First-principles data

GLLB-SC gives Y4N2STeSe (Cm) a harmonic mean of the directional hole effective masses of 0.507 m0.

MACE-MPA-0 (machine-learned potential) predicts that a substitutional Pb impurity at the Cu site (Pb_Cu) (site 1 of 2) in luzonite (Cu3AsS4) (substituted fraction x = 1/15) has a ΔE_sub of 0.7 eV.

rev-vdW-DF2 predicts that Hg substituting for Zn in ScHf2Rh4Zn (R-3m) (1 in 4) has a DOS within ~0.4 eV of EF of 0.563 states/eV per atom.

r2SCAN-L predicts that Mg2Ag4SnGeSe8 (C2, monoclinic) (remark: doubtful: it includes the strain energy of another functional's geometry) has an E_form of -0.5 eV atom⁻¹.